{"compound": "α-cristobalite SiO2(101) slab with single (Q3) silanols at a coverage of 4.9 nm⁻²", "system": "C atom (in C3H8Si; bonded to 2 H and Si) of the adsorbed product of the step O-SiMe3* + H → O-SiMe2(CH2)* + H2 (earlier: SiMe3(NMe2) binds at O-H and loses NMe2 as HNMe2), coverage = 0.61/nm2", "method": "r²SCAN on r²SCAN+rVV10 geometries", "remark": "the product may have lower forms; less sure, as electrons probably drifted into a level that the hole pulls down", "Bader charge of C (with the core hole, counting its charge) [e]": -1.27, "local spin moment of C (with the core hole) [μB]": 0.41, "adsorbate's gain of Bader electrons with the core hole (which overstates the charge transfer)": 0.23}